First-principles data

formula & system & theory & remark & energy of reaction for ligand uptake [eV] \\
\hline
amorphous Al2O3 (7.2 F nm⁻²) & reaction Al(C2H5)* + F* + C2H6(g) → Al(C2H5)2* + HF(g) at a top Al atom (originally bonded to 2 O and 2 F), in-plane supercell area: 1.11 nm2 & RPBE//r2SCAN+rVV10 & not checked against measurements; a state may be metastable; one patch of a glass that a learned potential made; the surface is metastable, as it has a lower form & 2.31 \\
fluorinated wz-ZnO(10-10), 11.9 F nm⁻² & reaction ZnI* + F* + HI(g) → ZnI2* + HF(g) at a top Zn atom (originally bonded to 4 F and 1 O), in-plane supercell area: 1.34 nm2 & RPBE//r2SCAN+rVV10 & not checked against measurements; a state may be metastable; the surface is metastable, as it has a lower form & -0.07 \\
amorphous HfO2 (6.7 F nm⁻²) & reaction Hf* + PMe3(g) → Hf(PMe3)* at a top Hf atom (originally bonded to 5 F and 1 O), in-plane supercell area: 1.19 nm2 & RPBE//r2SCAN+rVV10 & not checked against measurements; a state may be metastable; one patch of a glass that a learned potential made; the surface is metastable, as it has a lower form & -0.04 \\
beta-ZrF4 (100) & reaction ZrCl3* + F* + HCl(g) → ZrCl4* + HF(g) at a top Zr atom (originally bonded to 6 F), in-plane supercell area: 1.54 nm2 & rev-vdW-DF2//r2SCAN+rVV10 & not checked against measurements; a state may be metastable & 0.76 \\
fluorine-terminated m-ZrO2(-111) with a F surface density of 18.0 nm⁻² & reaction Zr(OCH3)3* + F* + Si(CH3)3(OCH3)(g) → Zr(OCH3)4* + SiF(CH3)3(g) at a top Zr atom (originally bonded to already come out onto the surface, 6.4 Å from its site, and has 6 F), reconstructed surface, 1.33 nm² cell & rev-vdW-DF2//r2SCAN+rVV10 & not checked against measurements; includes a rearrangement of the surface; the surface has many rebuilt forms, and lower ones may exist; the surface is metastable, as it has a lower form & -0.50 \\
α-AlF3(01-12) with one added AlF3 unit & reaction Al* + F* + CH4(g) → Al(CH3)* + HF(g) at the added Al atom (originally bonded to 5 F), 1.92 nm² cell & HSE06-D3(BJ)//r2SCAN+rVV10 & not checked against measurements & 1.71 \\
F-terminated β-Ga2O3(010) (11.6 F/nm²) & reaction Ga* + F* + H2(g) → GaH* + HF(g) at a top Ga atom (originally bonded to 3 F and 2 O), in-plane supercell area: 1.37 nm2 & ωB97M-V//r2SCAN+rVV10 & not checked against measurements; a state may be metastable; the surface is metastable, as it has a lower form & 0.82 \\
HfF4 (amorphous) & reaction Hf(CH3)* + F* + CH4(g) → Hf(CH3)2* + HF(g) at a top Hf atom (originally bonded to 6 F), in-plane supercell area: 1.39 nm2 & HSE06-D3(BJ)//r2SCAN+rVV10 & not checked against measurements; one site of one small amorphous model & 2.25 \\
GaF3 (amorphous) & reaction Ga* + F* + Hacac(g) → Ga(acac)* + HF(g) at a top Ga atom (originally bonded to 5 F), in-plane supercell area: 1.39 nm2 & ωB97M-V//r2SCAN+rVV10 & not checked against measurements; one site of one small amorphous model & -1.04 \\
β-ZrF4(100) with one added ZrF4 unit & reaction Zr* + F* + HCl(g) → ZrCl* + HF(g) at the added Zr atom (originally bonded to 6 F), 1.54 nm² cell & ωB97M-V//r2SCAN+rVV10 & not checked against measurements & 0.29 \\
β-Si3N4(0001) facet functionalized with F at 6.0/nm² and NH at 6.0/nm² & reaction Si* + F* + SiH4(g) → SiH* + SiH3F(g) at a top Si atom (originally bonded to 3 N and 1 F), in-plane supercell area: 1.50 nm2 & RPBE//r2SCAN+rVV10 & not checked against measurements & 0.28 \\
(0001)-oriented LaF3 surface & reaction La* + F* + C2H6(g) → La(C2H5)* + HF(g) at a top La atom (originally bonded to 9 F), in-plane supercell area: 1.33 nm2 & HSE06-D3(BJ)//r2SCAN+rVV10 & not checked against measurements & 2.85 \\
amorphous SiO2 with 4.1 F per nm² & reaction Si* + F* + Si(CH3)3(OCH3)(g) → Si(OCH3)* + SiF(CH3)3(g) at a top Si atom (originally bonded to 3 O and 1 F), 1.45 nm² cell & RPBE//r2SCAN+rVV10 & not checked against measurements; one patch of a glass that a learned potential made & -0.21 \\
(001)-oriented SnF4 surface & reaction SnCl2* + F* + SiCl4(g) → SnCl3* + SiFCl3(g) at a top Sn atom (originally bonded to 6 F), in-plane supercell area: 1.65 nm2 & ωB97M-V//r2SCAN+rVV10 & not checked against measurements; a state may be metastable & -0.04 \\
AlOF (amorphous) & reaction AlCl2* + F* + HCl(g) → AlCl3* + HF(g) at a top Al atom (originally bonded to 4 F and 2 O), reconstructed surface, 1.39 nm² cell & r2SCAN+rVV10 & not checked against measurements; a state may be metastable; one site of one small amorphous model & 0.82 \\